Simulation summary

r2SCAN + transition-state theory run on H_i defect in amorphous In-Ga-Zn oxide, cation ratio In:Ga:Zn = 3:1:2, structure 3, 168 atoms per cell (remark: a learned potential made the glass; not checked against measurements) finished: kinetic isotope effect for diffusion, D_H/D_D, at 100 °C = 3.6, kinetic isotope effect for diffusion, D_H/D_D, at 200 °C = 2.7, kinetic isotope effect for diffusion, D_H/D_D, at 300 °C = 2.3, kinetic isotope effect for diffusion, D_H/D_D, at 400 °C = 2.0